First-principles data

- Sn-doped polar orthorhombic HfO$_2$ (Pca2₁) with Sn on 6.25% of cation sites, (001) film, 0% biaxial strain, one Hf$_{30}$Sn$_2$O$_{64}$ SQS: r2SCAN+rVV10 effective coordination number of Sn 6.6, mean Sn bond length 2.116 angstrom, effective coordination number of Hf 6.8, mean Hf bond length 2.132 angstrom, effective coordination number of O 3.4, mean O bond length 2.129 angstrom